{"formula": "ordered Mg₀.₄Cd₀.₄Zn₀.₂S", "sg": "Imm2", "case": "arsenic incorporated on the sulfur sublattice (As_S) (site 5 of 5), 1 out of 15", "xc": "MACE-MPA-0 (machine-learned potential)", "substitution energy [eV]": 2.14}
{"formula": "La2CoPtGe4", "sg": "Amm2", "case": "(110) surface, 6.1 Å film", "xc": "PBEsol", "vacuum work function [eV]": 3.91}